{"compound": "GaLiI4", "system": "isolated sheet", "method": "MS2", "CBM depth below vacuum [eV]": 5.06}
{"compound": "As2S3", "system": "isolated sheet", "method": "vdW-DF2", "CBM depth below vacuum [eV]": 3.86}
{"compound": "TiSSe", "system": "sheet", "method": "r²SCAN", "CBM depth below vacuum [eV]": 5.79}
{"compound": "CaCl2", "system": "isolated sheet, -1.2% biaxial strain in its plane", "method": "HSE", "CBM depth below vacuum [eV]": 1.86}
{"compound": "W2MoS4Se2", "system": "sheet", "method": "GGA-PBE", "remark": "doubtful", "CBM depth below vacuum [eV]": 4.04}
{"compound": "InBi3Se3Te3", "system": "isolated sheet", "method": "WC", "remark": "doubtful", "CBM depth below vacuum [eV]": 4.94}
{"compound": "Bi2Sb2Te3Se3", "system": "isolated sheet", "method": "GGA-PBE", "CBM depth below vacuum [eV]": 4.86}
{"compound": "Sb2Ge3O9", "system": "isolated sheet, +0.5% uniaxial strain in its plane, at right angles to a shortest lattice vector", "method": "GGA-PBEsol", "CBM depth below vacuum [eV]": 2.36}
{"compound": "BiSbS3", "system": "isolated sheet, on the lattice of BiSbSe3", "method": "LAK", "remark": "doubtful", "CBM depth below vacuum [eV]": 5.46}
{"compound": "ordered ZrS1.25Se0.75", "system": "isolated sheet, +3.2% biaxial strain in its plane", "method": "r²SCAN", "CBM depth below vacuum [eV]": 5.12}
{"compound": "Sb2Se3", "system": "isolated sheet", "method": "GGA-PBE", "CBM depth below vacuum [eV]": 4.96}
{"compound": "GeS", "system": "isolated sheet", "method": "r²SCAN", "CBM depth below vacuum [eV]": 3.33}
{"compound": "GaInSe3", "system": "isolated sheet", "method": "DFT-LDA", "remark": "doubtful", "CBM depth below vacuum [eV]": 6.09}
{"compound": "W3S4Se2", "system": "sheet, +4.5% biaxial strain in its plane", "method": "HSE", "remark": "doubtful", "CBM depth below vacuum [eV]": 4.07}
{"compound": "PbHgSe2", "system": "sheet, -1.5% biaxial strain in its plane", "method": "r²SCAN", "remark": "doubtful", "CBM depth below vacuum [eV]": 5.14}
{"compound": "GeTe", "system": "isolated sheet", "method": "GGA-PBE", "CBM depth below vacuum [eV]": 3.38}
{"compound": "Sn2ZrS3Se3", "system": "isolated sheet, on the lattice of TiSn2S3Se3", "method": "GGA-PBEsol", "remark": "doubtful", "CBM depth below vacuum [eV]": 5.65}
{"compound": "WS2", "system": "isolated sheet, +0.5% uniaxial strain in its plane, at right angles to a shortest lattice vector", "method": "r²SCAN", "CBM depth below vacuum [eV]": 4.06}
{"compound": "Ni2CdBr6", "system": "isolated sheet, +2% uniaxial strain in its plane, at right angles to a shortest lattice vector, other dimensions held", "method": "DFT-LDA", "CBM depth below vacuum [eV]": 5.43}
{"compound": "Bi4S3Te3", "system": "sheet", "method": "HSE06@PBE", "CBM depth below vacuum [eV]": 4.82}
{"compound": "ordered Mg0.5Zn0.5Br2", "system": "isolated sheet, on the lattice of MgCdBr4", "method": "r²SCAN", "CBM depth below vacuum [eV]": 3.64}
{"compound": "PtZrS4", "system": "isolated sheet, +2% uniaxial strain in its plane, at right angles to a shortest lattice vector", "method": "GGA-PBEsol", "CBM depth below vacuum [eV]": 5.22}
{"compound": "GeBiSbTe4", "system": "isolated sheet, +1% uniaxial strain in its plane, at right angles to a shortest lattice vector", "method": "HSE", "remark": "doubtful", "CBM depth below vacuum [eV]": 4.99}
{"compound": "GaLiCl4", "system": "isolated sheet", "method": "GGA-PBEsol", "CBM depth below vacuum [eV]": 4.59}